Formula & System & Functional & Remark & Result \\
\hline
oxygen vacancy with incorporated sulfur near the interface between amorphous HfO₂ and the amorphous In₃GaZn₂O₈ beneath it & 0.5 Å into the a-In₃GaZn₂O₈ from interface 1 & HSE06 & one site in one model; shallow levels aren't counted; includes a wider rearrangement of the stack; a more oxidized form may be more stable; a charge that is stable in HSE06 wasn't tried in r2SCAN & stable charge state q at EF = EV (amorphous In₃GaZn₂O₈) 6 e \\
interstitial O near the interface of amorphous Al2O3 on amorphous In3GaZn2O8 & 2.6 Å into the amorphous In3GaZn2O8 from interface 2, bonded to 1 O + 1 Zn at charge +1, bonded to 1 Ga + 1 In + 1 Zn at charge -2 & HISS & one site in one model; shallow levels aren't counted; its depth differs with its charge & stable charge state q at EF = EV (amorphous In₃GaZn₂O₈) 1 e; stable charge state at the CBM of amorphous In₃GaZn₂O₈ -2 e \\